First-principles data

[LDA] Ti-substituted Pca2₁ ZrO2, 6.25% of cation sites, clamped to the polar phase's (001) plane at -3% biaxial strain, in its own lowest orientation, one quasi-random Zr30Ti2O64 cell (remark: not checked against measurements): shortest edge length of the pseudo-cubic unit cell = 4.845 Å, intermediate-length cell edge in the pseudocubic setting = 5.045 Å, longest pseudocubic axis = 5.255 Å
[LDA] P21/c Hf0.5Zr0.5O2 with 9.38% of the cations replaced by Ca, charge-balanced by O vacancies at 4.69% site concentration, stress-free, one quasi-random Zr15Hf14Ca3O61 cell (remark: not checked against measurements): shortest edge length of the pseudo-cubic unit cell = 5.113 Å, intermediate-length cell edge in the pseudocubic setting = 5.142 Å, longest pseudocubic axis = 5.258 Å
[PBEsol] antipolar o-ZrO2 (Pbca) containing 6.25% La and 6.25% Y on a cation basis plus compensating V_O on 3.12% of the O sublattice, stress-free, one quasi-random Zr28La2Y2O62 cell (remark: not checked against measurements): shortest edge length of the pseudo-cubic unit cell = 5.125 Å, intermediate-length cell edge in the pseudocubic setting = 5.137 Å, longest pseudocubic axis = 5.250 Å
[r2SCAN+rVV10] antipolar orthorhombic Pbca HfO2 with a magnesium cation fraction of 3.12% and a compensating oxygen-vacancy concentration of 1.56% of O sites, clamped to the polar phase's (111) plane at -1% biaxial strain, in its own lowest orientation, one quasi-random Hf31MgO63 cell (remark: not checked against measurements): shortest edge length of the pseudo-cubic unit cell = 4.982 Å, intermediate-length cell edge in the pseudocubic setting = 5.040 Å, longest pseudocubic axis = 5.202 Å
[r2SCAN+rVV10] Sr-doped, O-deficient tetragonal Hf0.5Zr0.5O2 (P42/nmc) with Sr on 3.12% of cation sites and compensating vacancies on 1.56% of O sites, clamped to the polar phase's (001) plane at -3% biaxial strain, in its own lowest orientation, one quasi-random Zr16Hf15SrO63 cell (remark: not checked against measurements): shortest edge length of the pseudo-cubic unit cell = 4.895 Å, intermediate-length cell edge in the pseudocubic setting = 5.104 Å, longest pseudocubic axis = 5.244 Å
[LDA] Al-doped, O-deficient tetragonal ZrO2 (P42/nmc) with Al on 6.25% of cation sites and compensating vacancies on 1.56% of O sites, clamped to the polar phase's (001) plane at -3% biaxial strain, in its own lowest orientation, one quasi-random Zr30Al2O63 cell (remark: not checked against measurements): shortest edge length of the pseudo-cubic unit cell = 4.850 Å, intermediate-length cell edge in the pseudocubic setting = 5.034 Å, longest pseudocubic axis = 5.157 Å
[r2SCAN] non-polar orthorhombic (Pbcn) Hf0.75Zr0.25O2 with uncompensated vacancies on 3.12% of the O sites, stress-free, one quasi-random Hf24Zr8O62 cell (remark: not checked against measurements): shortest edge length of the pseudo-cubic unit cell = 4.944 Å, intermediate-length cell edge in the pseudocubic setting = 5.202 Å, longest pseudocubic axis = 5.694 Å
[LDA] monoclinic (P21/c) ZrO2 with Ca on 3.12% of the cation sites and Nb on 6.25% of the cation sites, stress-free, one quasi-random Zr29Nb2CaO64 cell (remark: not checked against measurements): shortest edge length of the pseudo-cubic unit cell = 5.080 Å, intermediate-length cell edge in the pseudocubic setting = 5.180 Å, longest pseudocubic axis = 5.233 Å
[r2SCAN] tetragonal (P42/nmc) Hf0.5Zr0.5O2 with Be on 3.12% of the cation sites and compensating vacancies on 1.56% of the O sites, clamped to the polar phase's (001) plane at 0% biaxial strain, in its own lowest orientation, one quasi-random Zr16Hf15BeO63 cell (remark: not checked against measurements; the tetragonal cell is distorted, and is tetragonal only on average): shortest edge length of the pseudo-cubic unit cell = 5.049 Å, intermediate-length cell edge in the pseudocubic setting = 5.079 Å, longest pseudocubic axis = 5.261 Å
[r2SCAN+rVV10] polar orthorhombic (Pca21) HfO2 with Ba on 3.12% of the cation sites and compensating vacancies on 1.56% of the O sites, clamped to the polar phase's (001) plane at +2% biaxial strain, in its own lowest orientation, one quasi-random Hf31BaO63 cell (remark: not checked against measurements): shortest edge length of the pseudo-cubic unit cell = 4.969 Å, intermediate-length cell edge in the pseudocubic setting = 5.119 Å, longest pseudocubic axis = 5.358 Å
[LDA] ZrO2 in the antipolar Pbca phase with V substituting on 12.5% of cation sites and cation vacancies on 3.12% of cation sites compensating the charge, stress-free, one quasi-random Zr27V4O64 cell (remark: not checked against measurements): shortest edge length of the pseudo-cubic unit cell = 4.929 Å, intermediate-length cell edge in the pseudocubic setting = 5.010 Å, longest pseudocubic axis = 5.168 Å
[r2SCAN+rVV10] antipolar orthorhombic Pbca ZrO2 with a titanium cation fraction of 3.12%, stress-free, one quasi-random Zr31TiO64 cell (remark: not checked against measurements): shortest edge length of the pseudo-cubic unit cell = 5.021 Å, intermediate-length cell edge in the pseudocubic setting = 5.075 Å, longest pseudocubic axis = 5.251 Å